{"compound": "adlayer of Me-amd on Al-terminated NiAl(100)", "system": "1.0 nm² cell, Me-amd: N,N'-dimethylacetamidinate", "method": "rev-vdW-DF2", "work function for an areal density of 4.0 adsorbates per nm² [eV]": 1.75, "adsorbate Bader charge, averaged over the adlayer, at 4.0 adsorbates/nm² [e]": -1.04}
{"compound": "Ta2Si", "space_group": "I4/mcm", "system": "free-standing 0.49 nm diameter [001] nanowire, Ta4Si2 per period, 6 atoms in total", "method": "RPBE on rescaled r2SCAN geometries", "remark": "this method missed its lab check on elements' work functions; run without spin, though it may be magnetic", "work function Φ [eV]": 4.04}
{"compound": "TaSi2", "space_group": "P6_222", "system": "free-standing 1.09 nm thick (0001) film, 5-layer slab", "method": "RPBE on rescaled r2SCAN geometries", "remark": "this method missed its lab check on elements' work functions", "work function Φ [eV]": 4.09}
{"compound": "clean Rh(100) surface after uptake of 7.0 Cl atoms/nm²", "system": "cell area 1.15 nm²", "method": "RPBE//r2SCAN+rVV10", "remark": "r2SCAN+rVV10 missed its lab check on level shifts; r2SCAN+rVV10's magnetism here may be an artefact", "Φ [eV]": 4.58, "change in work function from the unmodified surface [eV]": -0.34}
{"compound": "clean Nb(110) surface after uptake of 4.3 I atoms/nm²", "system": "cell area 0.92 nm²", "method": "rev-vdW-DF2//r2SCAN+rVV10", "remark": "r2SCAN+rVV10 missed its lab check on level shifts", "Φ [eV]": 3.91, "change in work function from the unmodified surface [eV]": -0.81}
{"compound": "TiSi2", "space_group": "Fddd", "system": "free-standing 1.24 nm thick (111) film, axes labelled so that a is shortest and c longest, 20-layer slab, both surfaces Si-terminated, cut plane 0.28 Å above the next Si layer, 4.4 O atoms/nm² in an ordered overlayer on the upper surface", "method": "r2SCAN meta-GGA", "remark": "this method missed its lab check on elements' work functions; partly reconstructed from the ideal cut", "electron work function W, mean of the top and bottom sides [eV]": 5.09}
{"compound": "Ru2Si", "space_group": "Pnma", "system": "free-standing 0.61 nm diameter [010] nanowire, Ru6Si3 per period, 9 atoms in total", "method": "RPBE on rescaled r2SCAN geometries", "remark": "this method missed its lab check on elements' work functions", "work function Φ [eV]": 4.15}
{"compound": "OsSi", "space_group": "Pm-3m", "system": "free-standing 0.44 nm thick (100) film, 3 atomic layers, both faces Si-terminated", "method": "r2SCAN meta-GGA", "remark": "this method missed its lab check on elements' work functions", "work function Φ [eV]": 5.28}
{"compound": "CoSi2(111) with an Si-Co-Si surface trilayer, originally bare, with an adsorbed N density of 16.4 atoms nm⁻²", "system": "cell area 1.10 nm²", "method": "RPBE//r2SCAN+rVV10", "remark": "a rebuilt layer, which a real surface needn't reach; r2SCAN+rVV10's magnetism here may be an artefact", "Φ [eV]": 4.42, "change in work function from the unmodified surface [eV]": -0.63}
{"compound": "TiAl", "space_group": "P4/mmm", "system": "free-standing 1.27 nm thick (110) film, indices of the four-atom cell, 9 atomic layers, both faces Al-terminated", "method": "PBEsol on rescaled r2SCAN geometries", "remark": "this method missed its lab check on elements' work functions", "work function Φ [eV]": 4.17}
{"compound": "Mo", "space_group": "Im-3m", "system": "free-standing 1.18 nm thick (111) film, 13 atomic planes, ordered array of 5.8 F adatoms per nm² on the upper surface", "method": "PBEsol on rescaled r2SCAN geometries", "remark": "this method missed its lab check on elements' work functions", "electron work function W, mean of the top and bottom sides [eV]": 4.32}
{"compound": "NbAs", "space_group": "I4_1md", "system": "free-standing 0.69 nm thick (100) film, 4 atomic planes, ordered array of 2.4 N adatoms per nm² on the upper surface", "method": "PBEsol on rescaled r2SCAN geometries", "remark": "this method missed its lab check on elements' work functions", "electron work function W, mean of the top and bottom sides [eV]": 4.78}
{"compound": "adlayer of Cp on Al/Cu-terminated η2-CuAl(001) (axes b < c < a)", "system": "A = 1.48 nm²", "method": "rev-vdW-DF2", "work function for an areal density of 2.7 adsorbates per nm² [eV]": 3.94, "adsorbate Bader charge, averaged over the adlayer, at 2.7 adsorbates/nm² [e]": -0.75, "work function for an areal density of 3.4 adsorbates per nm² [eV]": 4.25, "adsorbate Bader charge, averaged over the adlayer, at 3.4 adsorbates/nm² [e]": -0.70, "work function for an areal density of 4.1 adsorbates per nm² [eV]": 4.47, "adsorbate Bader charge, averaged over the adlayer, at 4.1 adsorbates/nm² [e]": -0.70}
{"compound": "SiCl on Ti5Si3(0001) with mixed Si/Ti termination", "system": "A = 1.44 nm²", "method": "rev-vdW-DF2", "remark": "at best metastable in rev-vdW-DF2; lies above a mixture of thinner and denser layers in rev-vdW-DF2", "work function for an areal density of 4.2 adsorbates per nm² [eV]": 5.12, "adsorbate Bader charge, averaged over the adlayer, at 4.2 adsorbates/nm² [e]": -0.55}
{"compound": "Ru", "space_group": "P63/mmc", "system": "free-standing 0.68 nm thick (11-20) film, 5 atomic layers, with 5 O atoms/nm² adsorbed in an ordered layer on the top face", "method": "r2SCAN meta-GGA", "remark": "this method missed its lab check on elements' work functions; magnetic here, unlike the bulk, perhaps spuriously", "electron work function W, mean of the top and bottom sides [eV]": 4.54}
{"compound": "Al3Zr", "space_group": "I4/mmm", "system": "free-standing 0.71 nm thick (110) film, D0_23, 5 layers, both faces aluminum-terminated", "method": "r2SCAN meta-GGA", "remark": "this method missed its lab check on elements' work functions", "work function Φ [eV]": 4.12}
{"compound": "Ni2Al3", "space_group": "P-3m1", "system": "free-standing 1.2 nm thick (11-20) film, 6-layer slab", "method": "RPBE on rescaled r2SCAN geometries", "remark": "this method missed its lab check on elements' work functions", "work function Φ [eV]": 4.58}
{"compound": "clean W(110) surface after uptake of 4.7 Br atoms/nm²", "system": "cell area 0.85 nm²", "method": "RPBE//r2SCAN+rVV10", "remark": "r2SCAN+rVV10 missed its lab check on level shifts", "Φ [eV]": 4.07, "change in work function from the unmodified surface [eV]": -0.57}
{"compound": "Al3Hf", "space_group": "I4/mmm", "system": "free-standing 1.41 nm thick (112) film, TiAl3-type structure, 6-atomic-layer film", "method": "PBEsol on rescaled r2SCAN geometries", "remark": "this method missed its lab check on elements' work functions", "work function Φ [eV]": 4.03}
{"compound": "RhSi", "space_group": "Pnma", "system": "free-standing 0.93 nm thick (010) film, 6-layer slab", "method": "RPBE on rescaled r2SCAN geometries", "remark": "this method missed its lab check on elements' work functions", "work function Φ [eV]": 4.64}
{"compound": "initially bare Au(111), after adsorbing 1.1 Cl per nm²", "system": "0.87 nm² cell", "method": "rev-vdW-DF2//r2SCAN+rVV10", "remark": "r2SCAN+rVV10 missed its lab check on level shifts", "Φ [eV]": 5.58, "change in work function from the unmodified surface [eV]": 0.14}
{"compound": "TaP", "space_group": "I41md", "system": "free-standing 0.57 nm thick (001) film, 4 atomic layers, unlike faces with the top one Ta-terminated, with 9 N atoms/nm² adsorbed in an ordered layer on the top face", "method": "RPBE on rescaled r2SCAN geometries", "remark": "this method missed its lab check on elements' work functions", "electron work function W, mean of the top and bottom sides [eV]": 5.96}